First-principles data

* NiAg3 intermetallic (Pm-3m, no. 221), (111) surface plane, t_film = 4.6 Å: PBE surface energy per unit area 0.9 J m-2
* MnFe3 intermetallic (P4/mmm, no. 123), neutral H interstitial, +1% biaxial strain in the (001) plane, 32-atom supercell: PBEsol (remark: doubtful) maximum atomic displacement in the host lattice 0.055 angstrom
* ScInN2 (scandium indium nitride) (P2/m, no. 10), neutral In vacancy (site 2 of 2), 24-site supercell, all Δμ = 0 relative to the elemental phases: r2SCAN (remark: doubtful: it includes the strain energy of another functional's geometry) defect formation enthalpy ΔHf 5.4 eV
* SrRu2As2 (strontium ruthenium arsenide) (I4/mmm, no. 139), (100) surface plane, t_film = 8.3 Å: PBEsol mean nearest-neighbour (NN) spacing 2.560 angstrom, height difference between the highest and lowest nuclei in the film 6.484 angstrom, minimum interatomic distance 2.361 angstrom